When RhCeGe (Pnma) is calculated with r2SCAN, the states at the Fermi level per eV per atom of its element (Ce 5d) is 0.23, the states at the Fermi level per eV per atom of its element (Ce 4f) is 0.70, the states at the Fermi level per eV per atom of its element (Rh 4d) is 0.22, the states at the Fermi level per eV per atom of its element (Ge 4s) is 0.007 and the states at the Fermi level per eV per atom of its element (Ge 4p) is 0.16. When CuFe3Sb12 (R-3) is calculated with r2SCAN, the states at the Fermi level per eV per atom of its element (Fe 3d) is 0.042, the states at the Fermi level per eV per atom of its element (Cu 3d) is 0.005, the states at the Fermi level per eV per atom of its element (Sb 5s) is 0.001 and the states at the Fermi level per eV per atom of its element (Sb 5p) is 0.008. When CoBaN3 (Cmcm) is calculated with r2SCAN, the states at the Fermi level per eV per atom of its element (Ba 5d) is 0.055, the states at the Fermi level per eV per atom of its element (Co 3d) is 0.35 and the states at the Fermi level per eV per atom of its element (N 2p) is 0.16. When Zr3NiIr2GaAl2 (Amm2) is calculated with r2SCAN, the states at the Fermi level per eV per atom of its element (Zr 4d) is 0.47, the states at the Fermi level per eV per atom of its element (Ni 3d) is 0.29, the states at the Fermi level per eV per atom of its element (Ir 5d) is 0.38, the states at the Fermi level per eV per atom of its element (Ga 4s) is 0.022, the states at the Fermi level per eV per atom of its element (Ga 4p) is 0.30 and the states at the Fermi level per eV per atom of its element (Al 3p) is 0.27. We ran r2SCAN on SnCu2La5 (I4/mcm) and found that its states at the Fermi level per eV per atom of its element (La 5d) is 1.11, its states at the Fermi level per eV per atom of its element (La 4f) is 0.11, its states at the Fermi level per eV per atom of its element (Cu 3d) is 0.11, its states at the Fermi level per eV per atom of its element (Sn 5s) is 0.037 and its states at the Fermi level per eV per atom of its element (Sn 5p) is 0.28. When Zn5AuPd4 (P4/mmm) is calculated with r2SCAN, the states at the Fermi level per eV per atom of its element (Pd 4d) is 0.13, the states at the Fermi level per eV per atom of its element (Au 5d) is 0.079 and the states at the Fermi level per eV per atom of its element (Zn 3d) is 0.006. We ran r2SCAN on ZnMoNb14 (P4/mmm) and found that its states at the Fermi level per eV per atom of its element (Nb 4d) is 1.00, its states at the Fermi level per eV per atom of its element (Mo 4d) is 0.72 and its states at the Fermi level per eV per atom of its element (Zn 3d) is 0.041. We ran r2SCAN on Cu2Pd3Fe (P4/mmm) and found that its states at the Fermi level per eV per atom of its element (Fe 3d) is 0.98, its states at the Fermi level per eV per atom of its element (Pd 4d) is 0.21 and its states at the Fermi level per eV per atom of its element (Cu 3d) is 0.11. When ZrCu8In3 (R3m) is calculated with r2SCAN, the states at the Fermi level per eV per atom of its element (Zr 4d) is 0.92, the states at the Fermi level per eV per atom of its element (Cu 3d) is 0.075, the states at the Fermi level per eV per atom of its element (In 5s) is 0.077 and the states at the Fermi level per eV per atom of its element (In 5p) is 0.26. When Y3C (Immm) is calculated with r2SCAN+rVV10, the states at the Fermi level per eV per atom of its element (Y 4d) is 0.69 and the states at the Fermi level per eV per atom of its element (C 2p) is 0.12. We ran r2SCAN on TiV2Mo (P4/mmm) and found that its states at the Fermi level per eV per atom of its element (Ti 3d) is 1.01, its states at the Fermi level per eV per atom of its element (V 3d) is 1.05 and its states at the Fermi level per eV per atom of its element (Mo 4d) is 0.51. When Pt2SrGe2 (P4/nmm) is calculated with r2SCAN, the states at the Fermi level per eV per atom of its element (Sr 4d) is 0.37, the states at the Fermi level per eV per atom of its element (Pt 5d) is 0.31, the states at the Fermi level per eV per atom of its element (Ge 4s) is 0.052 and the states at the Fermi level per eV per atom of its element (Ge 4p) is 0.40. When Ni9Zr2Sb (P4/mmm) is calculated with r2SCAN, the states at the Fermi level per eV per atom of its element (Zr 4d) is 0.18, the states at the Fermi level per eV per atom of its element (Ni 3d) is 0.33, the states at the Fermi level per eV per atom of its element (Sb 5s) is 0.016 and the states at the Fermi level per eV per atom of its element (Sb 5p) is 0.67. When Al3AgLa3Si2 (P-62m) is calculated with r2SCAN, the states at the Fermi level per eV per atom of its element (La 5d) is 0.63, the states at the Fermi level per eV per atom of its element (La 4f) is 0.078, the states at the Fermi level per eV per atom of its element (Ag 4d) is 0.13, the states at the Fermi level per eV per atom of its element (Al 3p) is 0.30 and the states at the Fermi level per eV per atom of its element (Si 3p) is 0.30. We ran r2SCAN on YNi4Cu (P-6m2) and found that its states at the Fermi level per eV per atom of its element (Y 4d) is 0.30, its states at the Fermi level per eV per atom of its element (Ni 3d) is 0.93 and its states at the Fermi level per eV per atom of its element (Cu 3d) is 0.13. We ran r2SCAN on TaRuP (Pnma) and found that its states at the Fermi level per eV per atom of its element (Ta 5d) is 0.29, its states at the Fermi level per eV per atom of its element (Ru 4d) is 0.23 and its states at the Fermi level per eV per atom of its element (P 3p) is 0.031.